ωB97M-V/SMD//B3LYP-D4 run on the second transition state in the aqueous cleavage of the Si-N bond of Si(NH2)(OH)2-NH2 (a cluster model of silicon nitride) by F⁻ with NH4⁺, 3 further explicit waters, etchant at 1 mol/L, its parts already together, associative path; at this point: H transfer finished: Wiberg bond index of the Si–N bond to the leaving group = 0.59, IAO atomic charge at the Si centre = 1.83 e, partial charge on the leaving nitrogen from intrinsic atomic orbital analysis = -0.90 e
ωB97M-V/SMD//B3LYP-D4 run on the third intermediate in the aqueous cleavage of the Si-N bond of SiF3-NHSiH3 (a cluster model of silicon nitride) by water, 2 further explicit waters, in pure water, associative path; at this point: adduct finished: Wiberg bond index of the Si–N bond to the leaving group = 0.77, IAO atomic charge at the Si centre = 1.97 e, partial charge on the leaving nitrogen from intrinsic atomic orbital analysis = -1.20 e, Wiberg bond order (WBO) of the new silicon–oxygen bond = 0.63